Simulation summary

GGA-PBEsol gives MgZn3O4 in Cm, no. 8 (biaxial ε∥ = +1.5%, (001) plane) an electron effective mass m* of 0.19 m_e.
GGA-PBE predicts that Ba3ZrSn2O9 in Cmmm, no. 65 (biaxial ε∥ = -0.75%, (001) plane) has an electron effective mass m* of 0.30 m_e.
GGA-PBE gives Sr2AlNbO6 in P4/mmm, no. 123 (remark: doubtful) an electron effective mass m* of 0.41 m_e.
rev-vdW-DF2 gives CdTeMoO6 in P-421m, no. 113 (biaxial ε∥ = -2.4%, (001) plane) an electron effective mass m* of 1.46 m_e.
GGA-PBEsol predicts that Cd4HgTe5 in Imm2, no. 44 has an electron effective mass m* of 0.03 m_e.
GGA-PBE gives SnGeN2 in Ima2, no. 46 (+1% (001) biaxial strain, out-of-plane dimension fixed) (remark: doubtful: the differences between the cells may be largely numerical noise or rounding) an electron effective mass m* of 0.28 m_e.
GGA-PBE gives Zn2SeTe in P3m1 an electron effective mass m* of 0.08 m_e.
optB88-vdW predicts that vacancy-ordered double perovskite Cs2SnCl6 has an electron effective mass m* of 0.50 m_e.
GGA-PBEsol predicts that SrCaPbTiO6 in I-4, no. 82 (-2.25% (001) biaxial strain, out-of-plane dimension fixed) has an electron effective mass m* of 0.43 m_e.
GGA-PBE gives CsTlTiF6 in P3m1 (-2% uniaxial strain along [11-20]) (remark: doubtful) an electron effective mass m* of 7.21 m_e.
GGA-PBE gives MgCdZn2O4 in Pm an electron effective mass m* of 0.17 m_e.
GGA-PBEsol gives cubic ZrO2 an electron effective mass m* of 0.80 m_e.
GGA-PBE predicts that Al2AsSb in R3m has an electron effective mass m* of 0.08 m_e.
MS2 gives Pb2SnI6 in P3m1, no. 156 (biaxial ε∥ = +3%, (0001) plane) an electron effective mass m* of 0.44 m_e.
GGA-PBEsol predicts that an isolated sheet of SnSSe (remark: doubtful) has an electron effective mass m* of 0.33 m_e.
GGA-PBE gives Tl3BiF6 in Fm-3m, no. 225 (external pressure of 1 GPa) an electron effective mass m* of 0.81 m_e.
GLLB-SC predicts that AlB3N4 in Pmm2, no. 25 (external pressure of 6 GPa) has an electron effective mass m* of 0.99 m_e.
LDA predicts that TiGeSi2O8 in Immm, no. 71 (biaxial ε∥ = -1%, (100) plane) has an electron effective mass m* of 1.04 m_e.
GGA-PBEsol gives alpha-B6O (-1.6% [1-100] uniaxial strain) an electron effective mass m* of 0.33 m_e.
GGA-PBEsol gives BaAl2ZrO6 in R32, no. 155 an electron effective mass m* of 1.09 m_e.
GGA-PBE gives B3N2P in Imm2, no. 44 an electron effective mass m* of 0.33 m_e.
GGA-PBE gives MgSnN2 in P-4m2, no. 115 an electron effective mass m* of 0.11 m_e.
GGA-PBE gives MgCd3Zn2O6 in Cm, no. 8 an electron effective mass m* of 0.11 m_e.
GGA-PBE gives InGaO3 II an electron effective mass m* of 0.21 m_e.